First-principles data

formula, symmetry, theory, remark, result
HfWCN, No. 160, MACE-MPA-0 (machine-learned potential), -, C44 143.5 GPa; ν_VRH 0.320; polycrystalline P-wave velocity 5.451 km/s; polycrystalline transverse sound velocity 2.807 km/s; Debye temperature (elastic) 420.1 K
CoMoTi2, No. 123, EAM (force field), -, C44 89.22 GPa; ν_VRH 0.321; polycrystalline P-wave velocity 5.731 km/s; polycrystalline transverse sound velocity 2.941 km/s; Debye temperature (elastic) 392.7 K
Ta2AgLiO6, No. 146, MACE-MPA-0 (machine-learned potential), -, C44 57.70 GPa
ZrW2MoN4, P3m1, PET-OMAD-S (machine-learned potential), -, C44 273.0 GPa; ν_VRH 0.230; polycrystalline P-wave velocity 7.053 km/s; polycrystalline transverse sound velocity 4.177 km/s; Debye temperature (elastic) 631.5 K
Ga2InP3, No. 186, GFN1-xTB (tight binding), -, C44 28.81 GPa; ν_VRH 0.289; calculated Vickers hardness (empirical relation) 5.319 GPa; polycrystalline P-wave velocity 5.385 km/s; polycrystalline transverse sound velocity 2.932 km/s; Debye temperature (elastic) 340.2 K
ZnMg3O4, No. 166, SevenNet-l3i5 (machine-learned potential), -, C44 68.18 GPa; ν_VRH 0.266; polycrystalline P-wave velocity 7.718 km/s; polycrystalline transverse sound velocity 4.360 km/s; Debye temperature (elastic) 675.2 K
NiCoPtAl3, P4mm, PET-OMat-S (machine-learned potential), -, C44 100.9 GPa
PbB2SiO6, No. 148, MACE-MPA-0 (machine-learned potential), -, C44 43.86 GPa; ν_VRH 0.301; polycrystalline P-wave velocity 6.461 km/s; polycrystalline transverse sound velocity 3.450 km/s; Debye temperature (elastic) 522.1 K
Al3TiHfC4, No. 187, PET-OMat-S (machine-learned potential), -, C44 153.8 GPa
Co7Cu, No. 123, EAM (force field), -, C44 97.31 GPa; ν_VRH 0.338; polycrystalline P-wave velocity 5.312 km/s; polycrystalline transverse sound velocity 2.628 km/s; Debye temperature (elastic) 392.1 K
HgMnS2, No. 156, MACE-MPA-0 (machine-learned potential), not the ground state, C44 11.35 GPa
In3NP2, No. 156, GGA-PBEsol, -, C44 28.02 GPa; ν_VRH 0.323; calculated Vickers hardness (empirical relation) 4.677 GPa; polycrystalline P-wave velocity 4.721 km/s; polycrystalline transverse sound velocity 2.415 km/s; Debye temperature (elastic) 287.9 K